Computed values

compound & case & functional & remark & log10 of the net rate per site in s⁻¹ at 150 °C, for this reaction in the absence of competing ones & log10 of the net rate per site in s⁻¹ at 250 °C, for this reaction in the absence of competing ones & log10 of the net rate per site in s⁻¹ at 350 °C, for this reaction in the absence of competing ones & log10 of the net rate per site in s⁻¹ at 450 °C, for this reaction in the absence of competing ones \\
\hline
hydroxylated monoclinic ZrO2(-111), with 4.5 bridging OH per nm², carrying the product of O-H* + Ru(tmm)(CO)3 → O-Ru(CO)3(tmm·H)* & reaction Ru(CO)3(tmm·H)* + H2 → Ru(CO)2(tmm·H)(H2)* + CO, supercell area 1.33 nm², p_gas = 10 Pa & transition-state theory on ωB97M-V//r2SCAN+rVV10 & not checked against measurements; a lower path may exist; the ligand could probably leave far faster unaided & -4.7 & -2.8 & -1.5 & -0.5 \\